Calculated properties

r2SCAN+U run on F6 Li1 Sr1 V1 (P312) finished: electron density of states mass = 20 m_e, effective density of conduction states at 300 K = 2.3e+21 per cm³, distance to the next conduction band of its spin = 2.17 eV, distance to the conduction bottom of the other spin = 1.24 eV, hole density of states mass = 24 m_e, effective density of valence states at 300 K = 3e+21 per cm³
DFT (r2SCAN) run on Bi2 Li8 O10 Pd1 (C2/m) finished: electron density of states mass = 0.97 m_e, effective density of conduction states at 300 K = 2.4e+19 per cm³, distance to the next conduction band = 0.29 eV, hole mass = 16 m_e, hole density of states mass = 15 m_e, effective density of valence states at 300 K = 1.5e+21 per cm³
DFT (r2SCAN) run on Cu1 La1 S2 (Pnma) finished: electron density of states mass = 2.8 m_e, effective density of conduction states at 300 K = 1.2e+20 per cm³, distance to the next conduction band = 0.00 eV, hole mass = 1.9 m_e, hole density of states mass = 3.7 m_e, effective density of valence states at 300 K = 1.8e+20 per cm³
r2SCAN+U run on Mg1 Ni1 O7 P2 (P1̄) finished: electron density of states mass = 22 m_e, effective density of conduction states at 300 K = 2.7e+21 per cm³, distance to the next conduction band of its spin = 0.00 eV, hole mass = 19 m_e, hole density of states mass = 14 m_e, effective density of valence states at 300 K = 1.3e+21 per cm³
DFT (r2SCAN) run on F5 Ga1 Tl2 (Cmcm) finished: electron density of states mass = 0.82 m_e, effective density of conduction states at 300 K = 1.9e+19 per cm³, distance to the next conduction band = 0.44 eV, hole mass = 1.5 m_e, hole density of states mass = 2.5 m_e, effective density of valence states at 300 K = 1e+20 per cm³
DFT (r2SCAN) run on Ge1 Mg1 Sr1 (Pnma) finished: electron density of states mass = 0.52 m_e, effective density of conduction states at 300 K = 9.4e+18 per cm³, distance to the next conduction band = 0.13 eV, hole mass = 0.44 m_e, hole density of states mass = 0.74 m_e, effective density of valence states at 300 K = 1.6e+19 per cm³
r2SCAN+rVV10 run on Zr3I2Br4 (P3m1) finished: electron density of states mass = 2.2 m_e, effective density of conduction states at 300 K = 7.9e+19 per cm³, distance to the next conduction band = 0.06 eV, hole mass = 0.68 m_e, hole density of states mass = 1.4 m_e, effective density of valence states at 300 K = 4.2e+19 per cm³
DFT (r2SCAN) run on Ba2 O6 Pu1 Tc1 (Fm3̄m) finished: electron density of states mass = 23 m_e, effective density of conduction states at 300 K = 2.8e+21 per cm³, distance to the next conduction band of its spin = 0.38 eV, hole mass = 7.3 m_e, hole density of states mass = 15 m_e, effective density of valence states at 300 K = 1.4e+21 per cm³
r2SCAN+rVV10 run on C7H6ClN3 (P21/c) finished: electron density of states mass = 2.8 m_e, effective density of conduction states at 300 K = 1.2e+20 per cm³, distance to the next conduction band = 0.00 eV, hole mass = 2.8 m_e, hole density of states mass = 4.0 m_e, effective density of valence states at 300 K = 2e+20 per cm³
DFT (r2SCAN) run on Ba1 F6 Pt1 (R3̄) finished: electron density of states mass = 15 m_e, effective density of conduction states at 300 K = 1.5e+21 per cm³, distance to the next conduction band = 0.00 eV, hole mass = 11 m_e, hole density of states mass = 25 m_e, effective density of valence states at 300 K = 3.2e+21 per cm³
r2SCAN+U run on SnMoF6 (C2/m) finished: electron density of states mass = 12 m_e, effective density of conduction states at 300 K = 1e+21 per cm³, distance to the next conduction band of its spin = 2.12 eV, distance to the conduction bottom of the other spin = 1.05 eV, hole mass = 2.9 m_e, hole density of states mass = 2.1 m_e
DFT (r2SCAN) run on H1 O12 P4 Tb1 (P2₁/c) finished: electron density of states mass = 0.55 m_e, effective density of conduction states at 300 K = 1e+19 per cm³, distance to the next conduction band = 0.69 eV, hole density of states mass = 21 m_e, effective density of valence states at 300 K = 2.5e+21 per cm³, distance to the next valence band = 0.00 eV
r2SCAN+rVV10 run on As3 O1 Sr3 Ta1 (Pnma) finished: electron density of states mass = 1.7 m_e, effective density of conduction states at 300 K = 5.6e+19 per cm³, distance to the next conduction band = 0.00 eV, hole mass = 1.0 m_e, hole density of states mass = 1.6 m_e, effective density of valence states at 300 K = 5.1e+19 per cm³
r2SCAN+U run on SrMoO3 (C2/m) finished: electron density of states mass = 6.3 m_e, effective density of conduction states at 300 K = 4e+20 per cm³, distance to the next conduction band of its spin = 0.00 eV, hole mass = 2.3 m_e, hole density of states mass = 3.6 m_e, effective density of valence states at 300 K = 1.7e+20 per cm³
r2SCAN+U run on Am1 Ca1 Fe1 O4 (Cmc2₁) finished: electron density of states mass = 4.9 m_e, effective density of conduction states at 300 K = 2.7e+20 per cm³, distance to the next conduction band of its spin = 0.17 eV, distance to the conduction bottom of the other spin = 1.34 eV, hole mass = 6.2 m_e, hole density of states mass = 5.3 m_e
DFT (r2SCAN) run on K1 Np1 O6 V1 (C2) finished: electron density of states mass = 5.3 m_e, effective density of conduction states at 300 K = 3.1e+20 per cm³, distance to the next conduction band of its spin = 0.23 eV, distance to the conduction bottom of the other spin = 0.42 eV, hole density of states mass = 24 m_e, effective density of valence states at 300 K = 2.9e+21 per cm³
DFT (r2SCAN) run on Cu2CdGeTe2S2 (C2) finished: electron density of states mass = 0.096 m_e, effective density of conduction states at 300 K = 7.4e+17 per cm³, distance to the next conduction band = 1.38 eV, hole mass = 0.54 m_e, hole density of states mass = 0.76 m_e, effective density of valence states at 300 K = 1.7e+19 per cm³
r2SCAN+rVV10 run on C₁₄H₈Cl₂O₂ (P2/c) finished: electron density of states mass = 6.7 m_e, effective density of conduction states at 300 K = 4.4e+20 per cm³, distance to the next conduction band = 0.00 eV, hole mass = 17 m_e, hole density of states mass = 9.7 m_e, effective density of valence states at 300 K = 7.6e+20 per cm³
r2SCAN+rVV10 run on Cl6 Na1 Pa1 (R3̄) finished: electron density of states mass = 45 m_e, effective density of conduction states at 300 K = 7.7e+21 per cm³, distance to the next conduction band = 0.20 eV, hole mass = 8.4 m_e, hole density of states mass = 24 m_e, effective density of valence states at 300 K = 3e+21 per cm³
r2SCAN+rVV10 run on K2 Na2 P2 S6 (C2/m) finished: electron density of states mass = 1.2 m_e, effective density of conduction states at 300 K = 3.5e+19 per cm³, distance to the next conduction band = 0.44 eV, hole mass = 2.1 m_e, hole density of states mass = 4.3 m_e, effective density of valence states at 300 K = 2.2e+20 per cm³
r2SCAN+rVV10 run on CH₉Cl₂N₅ (P2₁/c) finished: electron density of states mass = 4.2 m_e, effective density of conduction states at 300 K = 2.2e+20 per cm³, distance to the next conduction band = 0.00 eV, hole mass = 12 m_e, hole density of states mass = 11 m_e, effective density of valence states at 300 K = 9.7e+20 per cm³
r2SCAN+rVV10 run on Bi2 Ce1 K3 Se6 (C2/m) finished: electron density of states mass = 1.6 m_e, effective density of conduction states at 300 K = 5.2e+19 per cm³, distance to the next conduction band of its spin = 0.11 eV, distance to the conduction bottom of the other spin = 0.01 eV, hole density of states mass = 21 m_e, effective density of valence states at 300 K = 2.5e+21 per cm³
r2SCAN+rVV10 run on C₅H₁₂N₂O (C2/c) finished: electron density of states mass = 1.1 m_e, effective density of conduction states at 300 K = 3e+19 per cm³, distance to the next conduction band = 0.34 eV, hole mass = 3.7 m_e, hole density of states mass = 6.6 m_e, effective density of valence states at 300 K = 4.2e+20 per cm³
DFT (r2SCAN) run on Al1 O8 S2 Tl1 (P3̄m1) finished: electron density of states mass = 0.78 m_e, effective density of conduction states at 300 K = 1.7e+19 per cm³, distance to the next conduction band = 1.46 eV, hole mass = 3.1 m_e, hole density of states mass = 9.9 m_e, effective density of valence states at 300 K = 7.9e+20 per cm³